DFT results

Task: estimate the r2SCAN+rVV10 result for one CH4 molecule in amorphous SiO2 (at one cell's lowest site, centred 3.38 Å from the nearest atom of the undisturbed glass, closest contact H to O 2.82 Å, at rest) (remark: a learned potential made the glass).
Answer: ω$_{harm}$ of the guest (highest mode, fixed host) 3130 cm⁻¹, 2nd highest harmonic normal-mode frequency of the gas species with the glass network fixed 3130 cm⁻¹, ω$_{harm}$ of the guest (3rd highest mode, fixed host) 3120 cm⁻¹, ω$_{harm}$ of the guest (4th highest mode, fixed host) 3000 cm⁻¹, ω$_{harm}$ of the guest (5th highest mode, fixed host) 1550 cm⁻¹ and ω$_{harm}$ of the guest (6th highest mode, fixed host) 1550 cm⁻¹

Task: estimate the r2SCAN+rVV10 result for one NH3 molecule in porous organosilicate glass (SiCOH) with two methyl groups to three Si (modelled as Si27C18O45H54) (at one cell's bottleneck, centred 1.75 Å from the nearest atom of the undisturbed glass, closest contact H to H 2.25 Å, at the transition state) (remark: the glass is a bond-switching model; one of the path's saddles is unconfirmed, so the barrier may be too low).
Answer: ω$_{harm}$ of the guest (7th highest mode, fixed host) 220 cm⁻¹, ω$_{harm}$ of the guest (8th highest mode, fixed host) 140 cm⁻¹, ω$_{harm}$ of the guest (9th highest mode, fixed host) 120 cm⁻¹, ω$_{harm}$ of the guest (10th highest mode, fixed host) 100 cm⁻¹ and ω$_{harm}$ of the guest (11th highest mode, fixed host) 70 cm⁻¹